Simulation summary

formula  space group  system  functional  remark  result
TiTaNbAl9  #8  -  PBE  -  electronic DOS in a window of about ±0.4 eV centered on the Fermi energy 0.263 states/eV per atom
LaCu2Ge2  #139  (100) face, film thickness 4.2 Å  SevenNet-l3i5 (machine-learned potential)  -  surface energy γ 1.12 J/m^2
CuPt-ordered In2AsSb  #160  As_In^0 (next to 1 As and 3 Sb), 28-atom supercell  PBEsol  -  mean radial displacement of the defect's first coordination shell (positive outward) -0.044 angstrom; maximum host-atom displacement Δr_max 0.083 angstrom
Ga6P5As  #5  (100) face, film thickness 17.6 Å  PBE  -  surface energy γ 0.74 J/m^2
In2GaTe3  #164  Ge_Ga, 1 of 4 replaced  WC  doubtful: it includes the strain energy of another functional's geometry  substitution energy E_sub 0.24 eV
ScTlS2  P63/mmc  (11-20) surface, 9.5 Å film  r2SCAN  -  conduction band minimum below the vacuum level 2.68 eV
In4GaSb3As2  Cm  -  r2SCAN  -  average volume per atom 31.2 Å3/atom
W2SSe3  #2  Se_S^0, 24-atom supercell  r²SCAN+D3(BJ)  -  mean radial displacement of the defect's first coordination shell (positive outward) 0.026 angstrom; maximum host-atom displacement Δr_max 0.037 angstrom